DFT-LDA run on Zr-doped SrTiO3 perovskite (1 Zr replacing Ti per 8 f.u.), stress-free, space group R3, pseudocubic axes a ≤ b ≤ c, single domain at 0 K and fixed strain (remark: the same calculation in r2SCAN+rVV10 missed its lab check; seems to include a switch that may be irreversible; the cell is polar, so this may be a frozen ferroelectric's response; omits the quantum motion that keeps real SrTiO3 non-polar) finished: dielectric constant along c between fields of ±1 MV/cm = 214, electric polarisation induced by a 1 MV/cm field in the less polarisable sense of the c axis = 6.91 μC/cm2, dielectric energy density at 1 MV/cm along the stiffer of the ±c directions = 3.12 J/cm³, electric polarisation induced by a 1 MV/cm field in the more polarisable sense of the c axis = 30.85 μC/cm2, ESD at 1 MV/cm (along c, softer polarity) = 3.22 J/cm³
DFT (PBEsol) run on perovskite CaTiO3 with 1 Ca vacancy and 1 O vacancy in 8 formula units, lowest arrangement found, stress-free, space group P1, pseudocubic axes a ≤ b ≤ c, single domain at 0 K and fixed strain (remark: the same calculation in r2SCAN+rVV10 missed its lab check; functionals give different space groups; seems to include a switch that may be irreversible; the cell is polar, so this may be a frozen ferroelectric's response; r2SCAN+rVV10 overestimates undoped CaTiO3's permittivity) finished: dielectric constant along c between fields of ±1 MV/cm = 160, electric polarisation induced by a 1 MV/cm field in the less polarisable sense of the c axis = 14.06 μC/cm2, dielectric energy density at 1 MV/cm along the stiffer of the ±c directions = 3.60 J/cm³, electric polarisation induced by a 1 MV/cm field in the more polarisable sense of the c axis = 14.08 μC/cm2, ESD at 1 MV/cm (along c, softer polarity) = 3.70 J/cm³
DFT (PBEsol) run on TiO2 in the rutile structure with Sc on 2 of the Ti sites and 1 O site left vacant in 16 formula units, lowest-energy ordering found, stress-free lattice, symmetry P1, ideal rutile axes chosen so that a ≤ b, single domain, mechanically clamped response at 0 K (remark: the same calculation in r2SCAN+rVV10 missed its lab check; the rutile cell can't hold a distortion that may lower it; the cell is polar, so this may be a frozen ferroelectric's response; undoped rutile TiO2 comes out much too soft) finished: dielectric constant along c between fields of ±1 MV/cm = 252, electric polarisation induced by a 1 MV/cm field in the less polarisable sense of the c axis = 18.37 μC/cm2, dielectric energy density at 1 MV/cm along the stiffer of the ±c directions = 8.04 J/cm³, electric polarisation induced by a 1 MV/cm field in the more polarisable sense of the c axis = 26.14 μC/cm2, ESD at 1 MV/cm (along c, softer polarity) = 10.46 J/cm³
DFT-LDA run on perovskite SrHfO3 with 2 Ba for Sr in 8 formula units, one quasi-random cell, stress-free, space group P21/m, pseudocubic axes a ≤ b ≤ c, single domain at 0 K and fixed strain (remark: not checked against measurements) finished: secant permittivity along b between ±1 MV/cm = 32.7, change in polarization along b on applying 1 MV/cm = 2.81 μC/cm2, ESD at 1 MV/cm along b = 1.40 J/cm³
DFT (PBEsol) run on Ruddlesden-Popper Sr2TiO4 with 1 Ti replaced by Zr per 4 formula units, stress-free, space group P4/m, the ideal Ruddlesden-Popper cell's axes a ≤ b, single domain at 0 K and fixed strain (remark: the same calculation in r2SCAN+rVV10 missed its lab check) finished: secant permittivity along b between ±1 MV/cm = 91.3, change in polarization along b on applying 1 MV/cm = 7.99 μC/cm2, ESD at 1 MV/cm along b = 3.41 J/cm³
DFT (PBEsol) run on TiO2 in the rutile structure with Hf occupying 6 of the Ti sites in 8 formula units, one stress-free SQS cell, Cm symmetry, axes of ideal rutile with a ≤ b, monodomain, T = 0 K, fixed strain (remark: the same calculation in r2SCAN+rVV10 missed its lab check; the cell is polar, so this may be a frozen ferroelectric's response; undoped rutile TiO2 comes out much too soft) finished: dielectric constant along c between fields of ±1 MV/cm = 39.4, electric polarisation induced by a 1 MV/cm field in the less polarisable sense of the c axis = 3.40 μC/cm2, dielectric energy density at 1 MV/cm along the stiffer of the ±c directions = 1.69 J/cm³, electric polarisation induced by a 1 MV/cm field in the more polarisable sense of the c axis = 3.40 μC/cm2, ESD at 1 MV/cm (along c, softer polarity) = 1.70 J/cm³
r2SCAN+rVV10 with PBEsol's Born charges and ε∞ run on SrTiO3 in its perovskite form, (001) film, -3% epitaxial strain, I4cm phase, pseudocubic a ≤ b, monodomain, at constant strain and T = 0 K (remark: this method missed its lab check; the cell is polar, so this may be a frozen ferroelectric's response; omits the quantum motion that keeps real SrTiO3 non-polar) finished: cross-plane relative permittivity εr from the D–E chord between ±1 MV/cm = 37.4, electric-field-induced polarisation at 1 MV/cm along the stiffer of the two film-normal directions = 2.98 μC/cm2, stored energy density at an out-of-plane field of 1 MV/cm in the stiffer direction = 1.46 J/cm³
r2SCAN+rVV10 with PBEsol's Born charges and ε∞ run on anatase-type TiO2 with Ti-site co-doping by 2 In and 1 W per 8 formula units, lowest-energy configuration found, relaxed to zero stress, space group P1, parent anatase axes with a ≤ b, single domain at 0 K and constant strain (remark: this method missed its lab check; the cell is polar, so this may be a frozen ferroelectric's response) finished: secant permittivity along b between ±1 MV/cm = 64.3, induced polarisation along the b axis at 1 MV/cm, in the stiffer sense = 4.73 μC/cm2, stored energy density at 1 MV/cm along the b axis for the stiffer field polarity = 2.03 J/cm³, field-induced polarization at 1 MV/cm along b in the softer sense = 6.48 μC/cm2, stored energy density at 1 MV/cm along the b axis for the softer field polarity = 2.67 J/cm³
DFT (PBEsol) run on Y/P co-substituted rutile TiO2 (1 Y and 1 P per 8 f.u., each replacing one Ti), lowest-energy ordering found, stress-free lattice, symmetry P1, ideal rutile axes chosen so that a ≤ b, single domain, mechanically clamped response at 0 K (remark: the same calculation in r2SCAN+rVV10 missed its lab check; the cell is polar, so this may be a frozen ferroelectric's response; undoped rutile TiO2 comes out much too soft) finished: secant permittivity along b between ±1 MV/cm = 52.2, induced polarisation along the b axis at 1 MV/cm, in the stiffer sense = 4.47 μC/cm2, stored energy density at 1 MV/cm along the b axis for the stiffer field polarity = 2.22 J/cm³, field-induced polarization at 1 MV/cm along b in the softer sense = 4.60 μC/cm2, stored energy density at 1 MV/cm along the b axis for the softer field polarity = 2.31 J/cm³
DFT (PBEsol) run on Y/Ta co-substituted rutile TiO2 (1 Y and 1 Ta per 8 f.u., each replacing one Ti), T = 0 K, single domain, strain fixed at the zero-stress geometry, most favorable configuration found, SG Cm, ideal rutile cell axes, a ≤ b (remark: the same calculation in r2SCAN+rVV10 missed its lab check; the cell is polar, so this may be a frozen ferroelectric's response; undoped rutile TiO2 comes out much too soft) finished: secant permittivity along b between ±1 MV/cm = 129, induced polarisation along the b axis at 1 MV/cm, in the stiffer sense = 9.69 μC/cm2, stored energy density at 1 MV/cm along the b axis for the stiffer field polarity = 4.12 J/cm³, field-induced polarization at 1 MV/cm along b in the softer sense = 13.00 μC/cm2, stored energy density at 1 MV/cm along the b axis for the softer field polarity = 5.98 J/cm³
DFT-LDA run on Al-substituted rutile TiO2 with interstitial hydrogen (8-f.u. supercell, 1 Al_Ti, 1 H_i), single-domain (101) thin film coherent with RuO2, at 0 K and constant strain, energetically preferred among sampled configurations, P1 structure, axes of the rutile parent cell (remark: the same calculation in r2SCAN+rVV10 missed its lab check; for one orientation of the dopants; undoped rutile TiO2 comes out much too soft) finished: cross-plane relative permittivity εr from the D–E chord between ±1 MV/cm = 111, electric-field-induced polarisation at 1 MV/cm along the stiffer of the two film-normal directions = 9.53 μC/cm2, stored energy density at an out-of-plane field of 1 MV/cm in the stiffer direction = 4.63 J/cm³
DFT (PBEsol) run on rutile-type TiO2–HfO2 superlattice with (100) interfaces, 1 and 3 cation planes in turn, stress-free, space group P2, the ideal rutile cell's axes, single domain at 0 K and fixed strain (remark: the same calculation in r2SCAN+rVV10 missed its lab check; undoped rutile TiO2 comes out much too soft) finished: effective dielectric permittivity across the layers for a field swing of ±1 MV/cm = 30.0, dielectric polarisation induced along the layer normal by a 1 MV cm⁻¹ field = 2.57 μC/cm2, volumetric energy density on charging to 1 MV cm⁻¹ perpendicular to the layer planes = 1.29 J/cm³
DFT (PBEsol) run on rutile phase of TiO2, (001)-oriented single-domain I-4 film, biaxial misfit strain um = +3%, parent rutile axes ordered a ≤ b, 0 K, fixed-strain boundary conditions (remark: the same calculation in r2SCAN+rVV10 missed its lab check; undoped rutile TiO2 comes out much too soft) finished: cross-plane relative permittivity εr from the D–E chord between ±1 MV/cm = 235, out-of-plane induced polarization at 1 MV/cm = 20.73 μC/cm2, out-of-plane energy storage density at 1 MV/cm = 10.85 J/cm³
DFT-LDA run on anatase TiO2 with 1 In for Ti and 1 V for Ti in 8 formula units, lowest arrangement found, stress-free, space group Cmm2, the ideal anatase cell's axes a ≤ b, single domain at 0 K and fixed strain (remark: the same calculation in r2SCAN+rVV10 missed its lab check; the cell is polar, so this may be a frozen ferroelectric's response) finished: a-axis relative permittivity between −1 and +1 MV/cm = 63.3, induced dipole moment per unit volume along a at 1 MV/cm = 5.52 μC/cm2, capacitive energy density at an a-axis electric field of 1 MV/cm = 2.61 J/cm³
DFT-LDA run on a (001) superlattice of rutile TiO2 and HfO2, 3 and 1 cation planes in turn, stress-free, space group Imma, the ideal rutile cell's axes a ≤ b, single domain at 0 K and fixed strain (remark: the same calculation in r2SCAN+rVV10 missed its lab check; undoped rutile TiO2 comes out much too soft) finished: effective dielectric permittivity across the layers for a field swing of ±1 MV/cm = 171, dielectric polarisation induced along the layer normal by a 1 MV cm⁻¹ field = 15.03 μC/cm2, volumetric energy density on charging to 1 MV cm⁻¹ perpendicular to the layer planes = 6.97 J/cm³
DFT-LDA run on (111) SrTiO3/CaHfO3 perovskite SL, 1 and 1 cation planes in turn, stress-free, space group Pc, pseudocubic axes a ≤ b ≤ c, single domain at 0 K and fixed strain (remark: the same calculation in r2SCAN+rVV10 missed its lab check; the cell is polar, so this may be a frozen ferroelectric's response; omits the quantum motion that keeps real SrTiO3 non-polar) finished: effective dielectric permittivity across the layers for a field swing of ±1 MV/cm = 44.2, polarization induced by 1 MV/cm (normal to the layers, in the stiffer sense) = 3.74 μC/cm², energy density stored at 1 MV/cm (normal to the layers, in the stiffer sense) = 1.85 J/cm³, polarization induced by 1 MV/cm (normal to the layers, in the softer sense) = 3.90 μC/cm², energy density stored at 1 MV/cm (normal to the layers, in the softer sense) = 1.94 J/cm³